First-principles data

Task: estimate the GGA-PBEsol result for the aluminum lutetium oxide AlLuO3 in No. 156.
Answer: volume 11.4 Å³/atom

Task: estimate the HSE result for Ga5BN4P2 in P3m1.
Answer: calculated band gap 0.00 eV